PBE predicts that a (001)-oriented Nb2MnSi6 surface (No. 21) (19.6-Å-thick slab) has a density of states within about 0.2 eV of the Fermi level of 0.424 states/eV per atom, a spin polarisation near the Fermi level of -13.92 % and a largest spin moment on one atom of 0.999 μB.

PBE gives a (11-20) film of AuAg (about 9 Å thick ({110} on the underlying cubic axes)) a density of states within about 0.2 eV of the Fermi level of 0.319 states/eV per atom.

PBEsol gives the (110) surface of Li2GaPTe (P4/mmm) (7.7 Å film) a density of states within about 0.2 eV of the Fermi level of 0.365 states/eV per atom.

PBE gives a (010)-oriented HfWCo2Si2 surface (No. 26) (21.2-Å-thick slab) a density of states within about 0.2 eV of the Fermi level of 0.583 states/eV per atom.

LDA (VWN) gives epsilon-Ag3Sn (Pmmn) a density of states within about 0.2 eV of the Fermi level of 0.275 states/eV per atom.

PBE predicts that a (010)-oriented TiGeSi surface (No. 15) (4.2-Å-thick slab) has a density of states within about 0.2 eV of the Fermi level of 0.769 states/eV per atom.

r²SCAN gives a film, in (001) orientation, of TiCu (approximately 12 Å thick, with W on the outermost Ti sites) a density of states within about 0.2 eV of the Fermi level of 0.824 states/eV per atom.

vdW-DF-C09 gives a (110)-oriented Hf3TiC2N2 surface (No. 99) (6.8-Å-thick slab) a density of states within about 0.2 eV of the Fermi level of 0.260 states/eV per atom.